{"compound": "LiNa5S6", "space_group": "No. 38", "method": "PET-MAD-S 1.6 (machine-learned potential)", "lowest zone-center optical phonon frequency (negative if imaginary) [1/cm]": 30.55}
{"compound": "GeSi3", "space_group": "P3m1", "system": "+2% biaxial strain in the (10-10) plane", "method": "DFT (PBE)", "lowest zone-center optical phonon frequency (negative if imaginary) [1/cm]": 91.27}
{"compound": "YSc3GaN5", "space_group": "No. 160", "method": "DFT (PBE)", "lowest zone-center optical phonon frequency (negative if imaginary) [1/cm]": 79.27}
{"compound": "In3ScAl2N6", "space_group": "No. 157", "method": "PET-MAD-S 1.6 (machine-learned potential)", "lowest zone-center optical phonon frequency (negative if imaginary) [1/cm]": 134.2}